DFT results

When a Zn atom (bonded to 4 O; to 5 O without the defect; 2.98 Å from the defect) at interstitial H (charge +1; as a hydroxyl; nearest metals Zn at 2.3 Å, In at 2.7 Å, Zn at 2.8 Å, In at 2.9 Å and Zn at 3.0 Å) in indium zinc oxide (amorphous, 1 In per 2 Zn) is calculated with HSE06 on r²SCAN geometries (remark: such values missed their lab check; a learned potential made the glass; includes a lasting rearrangement of the glass), the quadrupole coupling C_Q of ⁶⁷Zn is 13.1 MHz.
When the band of the C-C stretch of CH bonded to two C and Ru (the lower in wavenumber of 2 such; one mode per cell) at the reacting site before the step O-Ru(C5H5)* + H2O + H2O → O-Ru(OH)* + CpH + H2O (earlier: RuCp2 binds at O-H and loses Cp as CpH) on (101) surface of α-cristobalite SiO2 with 4.9 Q³ silanols/nm² (1.6 nm² cell) is calculated with GGA-PBEsol (remark: such values missed their lab check in r2SCAN+rVV10), the harmonic wavenumber is 1106 cm-1.
When an O atom (bonded to 4 Zn; 3.78 Å from the defect) at an O vacancy holding one H (charge +1; as H on metal; the missing O was bonded to 2 Ga and 1 Zn; nearest metals Ga at 1.8 Å, Zn at 2.2 Å, Ga at 2.9 Å, Zn at 3.1 Å and Zn at 3.2 Å) in amorphous In-Ga-Zn-O (In:Ga:Zn = 1:1:2) is calculated with r²SCAN (remark: such values missed their lab check; a learned potential made the glass; includes a lasting rearrangement of the glass), the quadrupole coupling C_Q of ¹⁷O is -2.43 MHz and the field-gradient asymmetry η is 0.39.
We ran r²SCAN on wurtzite ZnO with Cd on 8.33% of the cation sites ((0001) film at +3% biaxial strain, one quasi-random Zn44Cd4O48 cell) (remark: not checked against measurements) and found that its electromechanical coupling kt² is 18.7 %.